{"formula": "BaGd2O4", "sg": "Pnma", "xc": "Boltzmann equation in the hybrid HSE06", "remark": "without scattering by spins", "anisotropy factor κ_lat(max)/κ_lat(min) at T = 300 K from the BTE with the HSE06 hybrid functional": 2.53, "phonon thermal conductivity κph in the direction where it is lowest, from the Boltzmann equation with HSE06 at 300 K [W m⁻¹ K⁻¹]": 2.56, "average lattice thermal conductivity at 300 K (HSE06) [W m⁻¹ K⁻¹]": 4}
{"formula": "InV3O8", "sg": "P1", "xc": "Boltzmann equation in the hybrid HSE06", "remark": "without scattering by spins", "anisotropy factor κ_lat(max)/κ_lat(min) at T = 300 K from the BTE with the HSE06 hybrid functional": 1.58, "phonon thermal conductivity κph in the direction where it is lowest, from the Boltzmann equation with HSE06 at 300 K [W m⁻¹ K⁻¹]": 2.72, "average lattice thermal conductivity at 300 K (HSE06) [W m⁻¹ K⁻¹]": 3.6}